Computed values

r2SCAN+rVV10 run on monoclinic (P21/c) ZrO2 with Gd on 12.5% of the cation sites, Si on 6.25% of the cation sites and compensating vacancies on 3.12% of the O sites, stress-free, one quasi-random Zr26Gd4Si2O62 cell (remark: not checked against measurements) finished: shortest edge of the pseudocubic cell = 5.195 Å, middle edge of the pseudocubic cell = 5.216 Å, longest edge of the pseudocubic cell = 5.340 Å
RPBE on r2SCAN geometries run on RuAl (space group Pm-3m, no. 221), Sc on Al's site at the antiphase boundary on (112), with a shift of 1/2[11-1], after sliding sideways from the ideal structure (remark: not checked against measurements) finished: segregation energy (on the site nearest the fault plane, negative if bound) = -0.175 eV